Formula	Space group	System	Functional	Calculated smallest direct gap [eV]
hexagonal CaTe	P6<sub>3</sub>/mmc	pressure 1.5 GPa, wurtzite (B4) input structure	QSGW	4.155
hexagonal NaAlPH	P6<sub>3</sub>mc	P = 10 GPa	DFT (PBEsol)	2.834
Cu2ZnSnS4	P-42m	-	HSE06 hybrid DFT	1.170
RbO3Cl	P21/m	-	mBJ	7.758
tetragonal B<sub>3</sub>N<sub>2</sub>P	I-4m2	+4.5% [100] uniaxial strain	HSE06@PBE	2.217
monoclinic WAlO<sub>4</sub>	C2/m	applied [100]–[010] shear of +3%	r2SCAN+SOC	1.429
monoclinic VNO	P2<sub>1</sub>/c	at the lattice parameters of NbNO	TASK	0.816
MgY2F8	C2/m	-1.5% uniaxial strain along [010]	revPBE0	10.55
orthorhombic Cd<sub>3</sub>S<sub>2</sub>Se	Immm	-	HSE06 hybrid DFT	0.720
monoclinic NaInZrSe<sub>3</sub>	P2<sub>1</sub>/m	-	r2SCAN0	1.867
rhombohedral MgCaS<sub>2</sub>	R-3m	-	DFT-LDA	3.532
monoclinic In2SSeTe	Cc	-	LAK	2.038
trigonal CsGeSbI<sub>6</sub>	P312	-	PBE0	3.828
RbNa2CuO2	Pnnm	-	r2SCAN0	4.284
monoclinic K<sub>2</sub>Na<sub>2</sub>PbO<sub>4</sub>	C2/m	-	DFT-LDA	1.064
KNaCdSiS2Se2	P1	-	HISS	3.545